r2SCAN predicts that AuKSe [No. 63] has a shear modulus of 7 GPa and a modulus of elasticity of 19 GPa.